Computed values

PBEsol on HSE06 geometries predicts that the (C_O–Zr_Hf) defect complex in monoclinic HfO2 (space group P21/c) (charge +3, spin 1/2, on the O site with 3 Hf at a mean 2.08 Å, about C1 symmetry, nucleus: Hf with 7 O at 2.07 to 2.20 Å, 2.91 Å from the atom with the most spin) (remark: the isotropic part lacks core polarization) has an isotropic ¹⁷⁷Hf hyperfine coupling a of 16.4 MHz and an axial ¹⁷⁷Hf hyperfine coupling b (A∥ = a + 2b) of 2.04 MHz.